Computed values

Formula, Symmetry, Theory, Remark, Formation energy referenced to the P4̄m2 phases of Al₂SbAs and Ga₂SbAs [meV atom⁻¹]
Al3GaSb2As2, Fmm2, HSE03, doubtful: it includes the strain energy of another functional's geometry, 1.523